With DFT-PBEsol, we obtain for a neutral La vacancy in La2Pd3IrSn4 [P-4m2] (30-atom cell) a density of states within about 0.4 eV of the Fermi energy of 0.579 states/eV per atom.
Calculations on a vanadium atom occupying an Ag lattice site in α′-Ag3In [Pm-3m] (site fraction 1/24) with PBEsol+DMFT yield a largest persistent d-electron local moment in the paramagnet of 3.264 Bohr magnetons and a highest instantaneous on-site magnetic moment of the d electrons of 3.481 Bohr magnetons.
Calculations on a neutral vacant Si site (site 2 of 5) in Ge5Si7 [P2] (supercell size: 48 atoms, chemical potential limit: Ge-rich) with MACE-MPA-0 (machine-learned potential) yield an energy of formation of 2.3 eV.
With MACE-MPA-0 (machine-learned potential), we obtain for a CoIn2(101) slab [I4/mcm] (film 8.4 angstroms in thickness) (remark: doubtful: the cells may differ in a second way, such as a distortion that only some of them made, so their differences needn't come from the stated change) a surface energy σ of 0.9 J m⁻².
With DFT-PBEsol, we obtain for an As atom occupying a N lattice site (site 5 of 8) in InAl7N8 [Pm] (site fraction 1/16) a computed largest energy gap near the Fermi level of 1.457 eV and a computed energy separation between the highest filled and lowest empty states of 1.457 eV.
Calculations on an As atom occupying a Si lattice site in stishovite (silica) (site fraction 1/8) with PBEsol+D3 (remark: doubtful) yield a net spin magnetic moment per cell of 0.500 Bohr magnetons and a largest local spin magnetic moment μ_spin of 0.153 Bohr magnetons.
With hybrid DFT (HSE06), we obtain for an In2SeS(110) slab [Pmn21] (film 7.6 angstroms in thickness) a computed E_g of 1.5 eV.
Calculations on a neutral vacant N site (next to 3 Ga and 1 In) in InGa6AlN8 [F-43m] (32-atom supercell) with RS-DDH (remark: doubtful) yield a net spin magnetic moment per cell of 0.500 Bohr magnetons and a largest local spin magnetic moment μ_spin of 0.062 Bohr magnetons.